First-principles data

PET-OMat-S (machine-learned potential) gives Sc₂TeSe (space group R3̄m) a volume per atom of 23.1 Å^3/atom.
DFT (r2SCAN) predicts that NiCs₂F₅ (space group P4/mmm) (-2.4% uniaxial strain along [001]) has a Γ-point frequency of the computational cell's topmost phonon branch of 574.3 cm^-1, a largest on-site spin moment of 0.829 μB, a strain energy of 2.548 meV/atom and a uniaxial stress (tension positive) of -1.669 GPa.